First-principles data

* Co3NiH4 (space group Pm-3m): vdW-DF-cx (remark: doubtful: it includes the strain energy of another functional's geometry) mixing enthalpy with respect to Fm-3m NiH and Fm-3m CoH 32.18 meV atom⁻¹
* CoNiH2 (space group P4/mmm): r2SCAN (remark: doubtful: it includes the strain energy of another functional's geometry) mixing enthalpy with respect to Fm-3m NiH and Fm-3m CoH 41.40 meV atom⁻¹